DFT results

Au₂In (space group #139) | r²SCAN | lowest optical phonon at the zone centre (negative if imaginary) 73.01 cm⁻¹
InSbSe3 (space group Immm) | MACE-MPA-0 (machine-learned potential) | lowest optical phonon at the zone centre (negative if imaginary) -85.16 cm⁻¹
NaLiCu2Se2 (space group P4mm), -3% uniaxial strain along [001] | MACE-MPA-0 (machine-learned potential) | lowest optical phonon at the zone centre (negative if imaginary) 63.32 cm⁻¹
lithium niobite (LiNbO₂), biaxial ε_∥ = +2%, (112̄0) plane | PBEsol | lowest optical phonon at the zone centre (negative if imaginary) 60.66 cm⁻¹ | mean electronic relative permittivity 8.530 | long-wavelength refractive index (mean over directions) 2.921
1T-titanium(IV) sulfide, biaxial ε_∥ = +2%, (0001) plane | r²SCAN+rVV10 | lowest optical phonon at the zone centre (negative if imaginary) 125.0 cm⁻¹
C40 tungsten disilicide, biaxial ε_∥ = -2%, (112̄0) plane | r²SCAN | lowest optical phonon at the zone centre (negative if imaginary) 165.1 cm⁻¹
CdPbSe2 (space group P-4m2) | PBE | lowest optical phonon at the zone centre (negative if imaginary) 27.23 cm⁻¹
Sr10Ge3Si3 (space group F222) | PET-OMAD-S (machine-learned potential) | lowest optical phonon at the zone centre (negative if imaginary) 16.64 cm⁻¹
ordered MgS₀.₅Se₀.₅ (space group #156), uniaxially strained by +1% along [0001] | PBEsol | lowest optical phonon at the zone centre (negative if imaginary) 68.43 cm⁻¹ | mean electronic relative permittivity 4.432
TlGaTe2 (space group R-3m) | PET-OMAD-S (machine-learned potential) | lowest optical phonon at the zone centre (negative if imaginary) 54.15 cm⁻¹
In3BN4 (space group P3m1) | SevenNet-0 (machine-learned potential) | lowest optical phonon at the zone centre (negative if imaginary) -177.1 cm⁻¹
ordered Sn₀.₅Si₀.₅O₂ (space group #46) | MACE-MPA-0 (machine-learned potential) | lowest optical phonon at the zone centre (negative if imaginary) -124.2 cm⁻¹
sodium iron arsenide (space group #129), uniaxially strained by +2% along [001] | WC (remark: doubtful) | lowest optical phonon at the zone centre (negative if imaginary) 136.3 cm⁻¹
zinc germanium nitride (space group #160), uniaxially strained by +1% along [0001] | PBEsol | lowest optical phonon at the zone centre (negative if imaginary) 120.3 cm⁻¹
HfTa₂ (space group #227) | PBE | lowest optical phonon at the zone centre (negative if imaginary) -28.30 cm⁻¹
CdTl₂SnSb₄ (space group #8) | PET-OMAD-S (machine-learned potential) | lowest optical phonon at the zone centre (negative if imaginary) 25.49 cm⁻¹